According to HSE06, LaNbMnGe2 (space group I-4m2) has a computed band-gap energy of 0.00 eV.